Simulation summary

Q: What does r²SCAN give for ZnTe (F-43m) at 6.25% Cu occupancy of the Zn site (1.1×10²¹ Cu atoms per cm³) (periodic array of neutral dopants, at the undoped r2SCAN+rVV10 lattice, no spin-orbit coupling) (remark: not checked against measurements)?
A: The mean energy of the Cu d level in the valence band (above the valence band edge) is -0.65 eV, the bottom of the Cu d level in the valence band (above the valence band edge) is -0.87 eV, the top of the Cu d level in the valence band (above the valence band edge) is -0.33 eV, the filling of the Cu d level in the valence band is 100 % and the share on Cu of the Cu d level in the valence band is 34 %.